Calculated properties

Q: What does r2SCAN on r2SCAN+rVV10 geometries give for a surface Al atom (bonded to 8 Al, and to Co of the adsorbate; 0.2 Å above the adsorbate-free surface's top heavy atom; one of 2 alike) beside the adsorbed product of the step CCTBA → CO* + C11H10Co2O5* (CCTBA dissociates at its Co-C bond) on clean Al(111) (adsorbate coverage of 0.91 per nm²) (remark: the product may have lower forms)?
A: The Bader charge of Al (ground state) is 0.41 e and the Bader charge of Al (with the core hole, counting its charge) is -0.98 e.

Task: estimate the r2SCAN on r2SCAN+rVV10 geometries result for an Al atom (in C4H10AlO3; bonded to 2 C and O, and to 2 O of the surface) of the adsorbed product of the step O-AlEt2* + O3 → O-AlEt(CH2CH2-OOOH)* (earlier: AlEt3 monomer binds at O-H and loses Et as C2H6) on α-Al<sub>2</sub>O<sub>3</sub> (0001) (hydroxylated, bridging OH: 15.3 nm⁻²) (adsorbate coverage of 0.73 per nm²) (remark: the product may have lower forms).
Answer: Bader charge of Al (ground state) 2.39 e, Bader charge of Al (with the core hole, counting its charge) 2.56 e and adsorbate's gain of Bader electrons with the core hole (which overstates the charge transfer) 0.26

Task: estimate the r2SCAN on r2SCAN+rVV10 geometries result for a surface Al atom (bonded to H and 3 N; 1.9 Å below the adsorbate-free surface's top heavy atom) beside intact adsorbed SiH4 on AlN(0001), with three F for every four top Al atoms (coverage 1.00 per nm²) (remark: the slab has an unscreened polarization field; a bond of the surface opens).
Answer: Bader charge of Al (ground state) 2.38 e and Bader charge of Al (with the core hole, counting its charge) 2.59 e

Task: estimate the r2SCAN result for an Al dopant on a Si site neighboring a F dopant on a C site (Al<sub>Si</sub>–F<sub>C</sub>) in 4H-carborundum (4H polytype, charge 0, on the C site with 4 Si at 1.89 Å and the Si site with 4 C at 1.89 to 1.90 Å, atom: Al with 1 F at 1.85 Å and 3 C at 1.93 to 1.95 Å, part of the defect).
Answer: Bader charge of Al (ground state) 2.32 e

Task: estimate the r2SCAN result for (001) cleavage through a layer of substitutional Al on Mo sites in MoSi<sub>2</sub> (moly disilicide) in I4/mmm, #139 (C11b structure, 2.44 Al per nm² or 1 per 4 primitive cells of the plane, neutral cell, cut between atomic planes 1.33 Å apart, with Si outermost on both sides, with Al in the crystal before cleaving).
Answer: Bader charge of Al 2.09 e, shortest Al-Si distance 2.629 Å and expansion normal to the sheet 0.02 Å

Q: What does r2SCAN on r2SCAN+rVV10 geometries give for an Al atom (bonded to 9 Pt of the surface) of the adsorbed product of the step AlMe2* → AlMe* + Me* (earlier: AlMe3 monomer dissociates at its bond to Me) on clean Pt(111) (adsorbate coverage of 0.94 per nm²) (remark: one Me had left the Al atom beforehand, which the equation doesn't show; the program warned about the relaxation's electronic state; the product may have lower forms)?
A: The Bader charge of Al (ground state) is 2.15 e, the Bader charge of Al (with the core hole, counting its charge) is 1.22 e and the adsorbate's gain of Bader electrons with the core hole (which overstates the charge transfer) is 1.93.

Q: What does r2SCAN on r2SCAN+rVV10 geometries give for an Al atom (bonded to O and 2 C, and to 2 W of the surface) of intact adsorbed AlMe2(OiPr) on clean W(110) (adsorbate coverage of 0.88 per nm²) (remark: at best metastable, as a reacted form is lower)?
A: The Bader charge of Al (ground state) is 2.18 e, the Bader charge of Al (with the core hole, counting its charge) is 1.57 e and the adsorbate's gain of Bader electrons with the core hole (which overstates the charge transfer) is 1.34.

Q: What does r2SCAN give for a Ni dopant on an Al site (Ni<sub>Al</sub>) in rhombohedral perovskite lanthanum aluminum oxide (charge +1, atom: Al with 6 O at 1.87 to 1.98 Å, 3.8 Å from the defect)?
A: The Bader charge of Al (ground state) is 2.52 e and the change in the Bader charge of Al (from the perfect crystal) is 0.00 e.

Q: What does r2SCAN give for an Al dopant on a Ti site neighboring H in an interstitial position (Al<sub>Ti</sub>–H<sub>i</sub>) in rutile titania in P4<sub>2</sub>/mnm, #136 (charge 0, atom: Al with 6 O at 1.87 to 1.96 Å, part of the defect)?
A: The Bader charge of Al (ground state) is 2.52 e.

Task: estimate the r2SCAN on r2SCAN+rVV10 geometries result for an Al atom (in C2H6Al; bonded to 2 C, and to 2 S of the surface) of the adsorbed product of the step S-H* + AlMe3 → S-AlMe2* + CH4 on zinc-blende ZnS(110) with 1 H<sub>2</sub>S per top Zn (⅓ dissociated into SH and H) (adsorbate coverage of 0.82 per nm²) (remark: the surface is metastable, as it has a lower form; the product may have lower forms).
Answer: Bader charge of Al (ground state) 2.26 e, Bader charge of Al (with the core hole, counting its charge) 2.20 e and adsorbate's gain of Bader electrons with the core hole (which overstates the charge transfer) 0.52